Calculated properties

Within PBEsol, a (100) slab of AuZnGe2 [Pmn21, no. 31] (film thickness 8.0 Å) is found to have a density of states N(E) averaged over approximately E_F ± 0.2 eV of 0.335 states/eV per atom.

Within r²SCAN, a (010) slab of Al6NbTi [C2/m, no. 12] (film thickness 9.6 Å) is found to have a density of states N(E) averaged over approximately E_F ± 0.2 eV of 0.553 states/eV per atom.

Within PBE, Al3Cu [C2/m, no. 12] is found to have a density of states N(E) averaged over approximately E_F ± 0.2 eV of 0.338 states/eV per atom and an average band velocity magnitude at E_F of 11.34 10⁵ m/s.

Within PBEsol, a (100) slab of AlCoPt [I4mm, no. 107] (film thickness 4.1 Å) is found to have a density of states N(E) averaged over approximately E_F ± 0.2 eV of 0.954 states/eV per atom, a spin polarisation near the Fermi level of -54.54 % and a largest on-site spin moment of 1.810 μB.

A (10-10) slab of NiAs-type chromium antimonide (film thickness 3.4 Å) was studied in PBEsol, where its density of states N(E) averaged over approximately E_F ± 0.2 eV equals 0.866 states/eV per atom, its spin polarisation near the Fermi level equals 48.23 % and its largest on-site spin moment equals 3.078 μB.

Within PBEsol, a (001)-oriented slab of nickel monosilicide (thickness of about 8 Å, with substitution of the outermost Ni by Pd) is found to have a density of states N(E) averaged over approximately E_F ± 0.2 eV of 0.416 states/eV per atom.

The (110) surface of CaHfIrZn [F-43m] (4.7 Å film) was studied in PBEsol, where its density of states N(E) averaged over approximately E_F ± 0.2 eV equals 1.123 states/eV per atom.

A (010) slab of NbTaSe3 [P21/m, no. 11] (film thickness 6.9 Å) was studied in PBE, where its density of states N(E) averaged over approximately E_F ± 0.2 eV equals 0.481 states/eV per atom.

Within PW91, the (100) surface of YAg2 [I4/mmm] (7.3 Å film) is found to have a density of states N(E) averaged over approximately E_F ± 0.2 eV of 0.673 states/eV per atom.

A (100) slab of Pb2TiBeCa [P4/nmm, no. 129] (film thickness 6.7 Å) was studied in r²SCAN, where its density of states N(E) averaged over approximately E_F ± 0.2 eV equals 0.401 states/eV per atom, its spin polarisation near the Fermi level equals -9.85 % and its largest on-site spin moment equals 0.825 μB.

NiCoSi2 [Pmc21, no. 26] was studied in LDA, where its density of states N(E) averaged over approximately E_F ± 0.2 eV equals 0.344 states/eV per atom.

A (10-10) slab of Ru2B3 [P63/mmc, no. 194] (film thickness 7.5 Å) was studied in PBEsol, where its density of states N(E) averaged over approximately E_F ± 0.2 eV equals 0.407 states/eV per atom.

Within PBEsol, a (010) slab of Al2ZnNiZr2 [C2/m, no. 12] (film thickness 5.7 Å) is found to have a density of states N(E) averaged over approximately E_F ± 0.2 eV of 0.829 states/eV per atom.

Within PBE+D3(BJ), a two-dimensional (2D) nanosheet of PbO-type iron telluride (1L nanosheet) (remark: doubtful) is found to have a density of states N(E) averaged over approximately E_F ± 0.2 eV of 0.454 states/eV per atom and a spin polarisation near the Fermi level of -7.20 %.

A (010) slab of ordered PtGe0.5Si0.5 [P21/m, no. 11] (film thickness 5.5 Å) was studied in RPBE, where its density of states N(E) averaged over approximately E_F ± 0.2 eV equals 0.472 states/eV per atom.

Within PBEsol, the (001) surface of TaAg [P4/nmm] (6.0 Å film) is found to have a density of states N(E) averaged over approximately E_F ± 0.2 eV of 2.061 states/eV per atom.

Within PBEsol, L12 Co3Ta (remark: doubtful) is found to have a density of states N(E) averaged over approximately E_F ± 0.2 eV of 0.913 states/eV per atom.

A (100) slab of Cu4Co [C2/m, no. 12] (film thickness 3.7 Å) was studied in PBEsol, where its density of states N(E) averaged over approximately E_F ± 0.2 eV equals 0.862 states/eV per atom, its spin polarisation near the Fermi level equals -58.07 % and its largest on-site spin moment equals 1.689 μB.

A (100) slab of Ni2Fe5 [C2/m, no. 12] (film thickness 12.2 Å) was studied in PBEsol, where its density of states N(E) averaged over approximately E_F ± 0.2 eV equals 1.085 states/eV per atom, its spin polarisation near the Fermi level equals -37.94 % and its largest on-site spin moment equals 2.626 μB.

Within rev-vdW-DF2, the (010) surface of IrPtSi2 [Pmc21] (18.1 Å film) is found to have a density of states N(E) averaged over approximately E_F ± 0.2 eV of 0.175 states/eV per atom.

Within r²SCAN, the (001) surface of Pd4Se [P-421c] (5.6 Å film) is found to have a density of states N(E) averaged over approximately E_F ± 0.2 eV of 0.774 states/eV per atom.

A (10-10) slab of NiMn2O3 [P-3m1, no. 164] (film thickness 8.0 Å) was studied in PBEsol (remark: doubtful), where its density of states N(E) averaged over approximately E_F ± 0.2 eV equals 0.434 states/eV per atom and its spin polarisation near the Fermi level equals 29.17 %.

fcc platinum was studied in r2SCAN+rVV10, where its density of states N(E) averaged over approximately E_F ± 0.2 eV equals 1.701 states/eV per atom and its average band velocity magnitude at E_F equals 4.408 10⁵ m/s.

Within PBE, IrPtAu2 [P-6m2] is found to have a density of states N(E) averaged over approximately E_F ± 0.2 eV of 1.242 states/eV per atom.

Within WC, a (110) slab of CsCl-type MnV (film thickness 8.1 Å) (remark: doubtful) is found to have a density of states N(E) averaged over approximately E_F ± 0.2 eV of 1.117 states/eV per atom.

Within PBEsol, the (10-10) surface of δ′-NbN [P63/mmc] (12.8 Å film) is found to have a density of states N(E) averaged over approximately E_F ± 0.2 eV of 0.443 states/eV per atom.

A (111) film of Co (about 8 Å thick, with Ni for the outermost Co) was studied in LDA, where its density of states N(E) averaged over approximately E_F ± 0.2 eV equals 1.448 states/eV per atom, its spin polarisation near the Fermi level equals -76.48 % and its largest on-site spin moment equals 1.675 μB.

A (110)-oriented slab of InAu2Sc (thickness of about 7 Å, with substitution of the outermost Au by Li) was studied in r²SCAN (remark: doubtful), where its density of states N(E) averaged over approximately E_F ± 0.2 eV equals 0.755 states/eV per atom.

The (010) surface of W3MoSi8 [Immm] (11.8 Å film) was studied in PBEsol, where its density of states N(E) averaged over approximately E_F ± 0.2 eV equals 0.473 states/eV per atom.

A (10-10)-oriented slab of molybdenum phosphide (thickness of about 8 Å, with substitution of the outermost P by As) was studied in LDA, where its density of states N(E) averaged over approximately E_F ± 0.2 eV equals 0.606 states/eV per atom.

PtTiSi2 [Pmn21, no. 31] was studied in PW91, where its density of states N(E) averaged over approximately E_F ± 0.2 eV equals 0.439 states/eV per atom.

Within PBE, a (11-20) slab of Al3CuNi [P3m1, no. 156] (film thickness 8.1 Å) is found to have a density of states N(E) averaged over approximately E_F ± 0.2 eV of 0.328 states/eV per atom.